DFT results

Crystal & Symmetry & System & Method & Remark & Result \\
\hline
adsorbate-free Cu(111) surface & - & ordered monolayer of the thiol C11H24OS (R-SH → RS* + ½ H2, R = 11-hydroxyundecyl) & r2SCAN+rVV10 on rev-vdW-DF2 geometries & not checked against measurements; without the metal adatoms that real thiolates bind; a small difference, which magnifies errors & reaction energy per added molecule (on going from 3.64 to 4.55 per nm², negative if favourable) -1.8 eV; reaction energy per added molecule (on going from 4.55 to 5.21 per nm², negative if favourable) -2.9 eV \\
In vacancy decorated with 3 H atoms near the amorphous Al2O3/amorphous In3GaZn2O8 interface & - & 2.3 Å from interface 1 on the amorphous In3GaZn2O8 side & hybrid DFT (HSE06) & one site in one model; the defect moves or rebonds away from this site; not checked against measurements & binding energy (positive if bound) relative to 3 free H atoms (charge +1 before and after) 12.46 eV; binding energy (positive if bound) relative to 3 free H atoms (Fermi level at mid-gap of amorphous In3GaZn2O8) 13.27 eV \\
NiCl2(10-14) & - & reaction Ni(tfac)* + Cl* + Htfac(g) → Ni(tfac)2* + HCl(g) (tfac = trifluoroacetylacetonate) at a top Ni atom (originally bonded to 5 Cl), 1.44 nm² cell & RPBE//r2SCAN+rVV10 & not checked against measurements & reaction energy of the ligand's uptake 1.01 eV \\
CdTe (cadmium telluride) & F-43m & under uniaxial tension along [100], all other stress components relaxed & RPBE & past the first instability in r2SCAN & true tensile stress (at 47.5% tensile strain) 9.81 GPa \\
threefold-coordinated N with a dangling bond (bonded to three Ga) near the SiO2/GaN(1-100) interface & - & 0.8 Å into the GaN from interface 1, total charge 0, reaction: N• + H2 → N-H + H & HISS & one path at one site in one model; not checked against measurements & energy of the initial state relative to the neutral dangling bond alone and H2 in the gas 0.22 eV; energy of the transition state relative to the neutral dangling bond alone and H2 in the gas 0.39 eV; reaction energy from separated reactants to separated products -0.47 eV \\
HF attack on a Ge(OH)3-SiH3 cluster representing SiGe with Ge–Si bond rupture in aqueous medium & - & 3 additional explicit H₂O, etchant at 1 mol L⁻¹, associative reaction path & r2SCAN-D4/SMD//B3LYP-D4 & this method missed its lab check; in ωB97M-V/SMD it lies below a neighboring minimum, so is no barrier from that side & Gibbs energy of the first transition state relative to the separated reactants (Ge-F forms and 2 H transfers, 25 °C) 29.9 kJ/mol; Gibbs energy of the second transition state relative to the separated reactants (Ge-Si breaks, 25 °C) 158.6 kJ/mol; Gibbs energy of the third transition state relative to the separated reactants (2 H transfers, 25 °C) 150.2 kJ/mol \\
alpha-quartz silica & - & Ag substituting for Si, most favourable atomic arrangement for each defect charge & hybrid DFT (HSE06) & the supercell may bias an open shell's anisotropy; not checked against measurements & slope of the formation energy with tensile biaxial strain in the (001) plane (charge 0) -82 meV/%; slope of the formation energy with tensile strain under uniaxial stress along [100] (charge 0, minimum over orientations) -70 meV/%; slope of the formation energy with tensile strain under uniaxial stress along [100] (charge 0, maximum over orientations) -9 meV/% \\
pristine Ru(0001) compared to a-SiO2 with a surface OH density of 4.1 per nm² & - & initial uptake of bis(ethylcyclopentadienyl)ruthenium after the inhibitor bis(dimethylamino)dimethylsilane (100 Pa; a layer with a one-molecule gap in each cell wherever it stays), precursor gas at 10 Pa & transition-state theory on optB88-vdW//r2SCAN+rVV10 (no better than guessing on published processes) & r2SCAN+rVV10 missed its lab check on sticking probabilities; first steps on ideal surfaces, not a film's selectivity; one patch of a glass that a learned potential made; the limits are for a further step that takes 1 s or no time; the slab has a lower form; this approach missed its lab check on selectivity; uptake on Ru(0001) may be too high; uptake on SiO2 may be too high & lower limit of log10 of the uptake rate on Ru(0001) over that on SiO2 (150 °C) 0.0; upper limit of log10 of the uptake rate on Ru(0001) over that on SiO2 (150 °C) 23.3 \\
the gas-phase dissociation [CuH]2 → CuH + CuH & - & - & B2GP-PLYP-D3(BJ)//ωB97X-D3(BJ) & not checked against measurements & bond dissociation energy at 0 K 1.36 eV \\
CH2N* → CH2* + N* on the Si-terminated C54-TiSi2(111) surface & - & - & rev-vdW-DF2 & this method missed its lab check & activation barrier from the adsorbed reactant 0.84 eV \\
Ge(100)-(2×1) slab fully Cl-capped at the dimers, one Cl per dimer atom & - & etch step (*Ge)GeCl3 + Cl(g) → *Ge• + GeCl4(g) (Cl• breaking the last Ge-Ge back bond; once the site has reacted with 2 Cl2), in-plane supercell area: 1.28 nm2 & HSE06-D3(BJ)//r2SCAN+rVV10 with a ωB97M-V cluster correction & r2SCAN+rVV10 missed its lab check on barriers; includes the strain of a crowded layer; semilocal DFT tends to lower or remove radicals' barriers; without the halogen atom's spin-orbit coupling & transition-state energy (relative to the separated reactants) 0.27 eV \\
SrZrO3 (perovskite, 8 f.u. cell, 2 Ba in place of Sr) & - & single quasirandom supercell, lattice fixed at its zero-stress parameters, P21/m phase, a ≤ b ≤ c in pseudocubic notation, single-domain state at 0 K & r2SCAN+rVV10 with PBEsol's Born charges and ε∞ & this method missed its lab check & lowest principal static permittivity 32.8; middle principal static permittivity 38.7; highest principal static permittivity 42.1 \\
HexSH adsorbed on hydroxylated monoclinic ZrO2(-111), with 4.5 bridging OH per nm² & - & molecular adsorption, coverage 0.75 nm⁻² & ωB97M-V//r2SCAN+rVV10 & not checked against measurements; at best metastable, as a reacted form is lower in r2SCAN+rVV10 & adsorption energy (negative if bound) -1.31 eV \\
Li2AgAl & F-43m & averaged over orientations, single crystal with fully diffuse surfaces & PBEsol + a Boltzmann size-effect model & not checked against measurements; its bulk resistivity comes from a calculation that missed its lab check & square-wire resistivity at 295 K (5 nm wide) 23.3 μΩ cm; square-wire resistivity at 295 K (10 nm wide) 14.8 μΩ cm; square-wire resistivity at 295 K (20 nm wide) 10.4 μΩ cm; square-wire resistivity at 295 K (50 nm wide) 7.88 μΩ cm \\
w-CoO(0001) with a bridging OH density of 5.7 × 10¹⁴ cm⁻² (Co native oxide model) & - & reaction Hf(NEtMe)4 → Hf(NEtMe)3* + NEtMe* (with further changes of bonds; Hf(NEtMe)4 = tetrakis(ethylmethylamido)hafnium), 1.40 nm² periodic slab model & r2SCAN+rVV10 & not checked against measurements; other bonds change too & reaction energy (from the separated reactants to the adsorbed products, with the surface annealed) -2.71 eV \\
Si(nPr)Cl3 adsorbed on Ru(0001), with a full layer of H in fcc hollows & - & molecular adsorption, coverage 0.99 nm⁻² & rev-vdW-DF2 & not checked against measurements & adsorption energy (negative if bound) -0.54 eV \\
Al-doped polar orthorhombic Hf0.5Zr0.5O2 (Pca2₁) with Al on 6.25% of cation sites and charge-compensating vacancies on 1.56% of O sites & - & (111) growth plane, -1% biaxial strain, disorder represented by a single quasi-random Hf15Zr15Al2O63 supercell & DFT (LDA) & not checked against measurements & lattice constant a 5.157 Å; lattice constant b 4.971 Å; lattice constant c 4.980 Å \\
bare bixbyite In2O3(111) & - & reaction InCl3(DME)* + 3 H* (on O) → In vacancy holding 3 H + InCl3(DME)(g) (DME = 1,2-dimethoxyethane) at a top In atom (originally bonded to 5 O), 1.78 nm² cell & RPBE//r2SCAN+rVV10 & not checked against measurements; a state may be metastable; the last uptake includes an O atom's return to its site & desorption energy of the etch product 0.72 eV \\
F + Mo system (two neutral atoms in free space) & - & lowest-energy state found, with respect to the isolated atoms & scalar-relativistic Hartree-Fock & not checked against measurements & interaction energy (1.1 Å apart) 30.31 eV; interaction energy (1.2 Å apart) 18.55 eV; interaction energy (1.3 Å apart) 10.62 eV; interaction energy (1.4 Å apart) 4.953 eV; interaction energy (1.5 Å apart) 1.330 eV; interaction energy (1.6 Å apart) -0.859 eV \\
Si(110) surface with each topmost Si atom bonded to one H atom & - & etch step (*Si)(*SiH)2SiF + HF(g) + H2O(g) → (*SiH)2SiF2 + *SiH + H2O(g) (HF breaking the Si-Si back bond, with H2O as the proton's relay), lateral cell size: 1.25 nm² & r2SCAN+rVV10 & - & length of the new Si-F bond in the product 1.60 Å; length of the new Si-H bond in the product 1.49 Å \\
Ir(001)/Pca2_1-Hf0.5Zr0.5O2(001)/Ir(001) junction in short circuit & - & idealized single-domain stack with sharp interfaces, ordered alloy film of 8 cation planes, its in-plane lattice imposed on cubic close-packed Ir, polarization taken as the change from cubic fluorite & PBEsol on r2SCAN+rVV10 geometries & not checked against measurements; the electrode is strained by up to 7.4%; an electrode reconstructed & out-of-plane electric field in the film (negative if it opposes the polarization) 2.5 MV/cm \\
fluorite-type platinum dialuminide & - & - & RPBE & not checked against measurements & squared Drude plasma energy 61.6 eV² \\
C6* chain cleavage to CCCC* and C2* over Al/Rh-terminated RhAl(110) & - & chain-C6: a chain of bare carbon atoms & RPBE//rev-vdW-DF2 & - & activation barrier from the adsorbed reactant 1.87 eV \\
amorphous hydrogenated silicon nitride (SiN:H) with 20 atomic percent hydrogen (simulation cell Si44N62H26) & - & reaction Si-H + HBr → Si-Br + H2 of one molecule with one Si-H bond, at one 1.47 Å bond picked as typical, with the attacked Si bonded to 1 H and 3 N, and the leaving H to 1 Si, in the product & r2SCAN+rVV10 & the glass is a bond-switching model & distance from the attacked Si to the molecule's Br 2.32 Å \\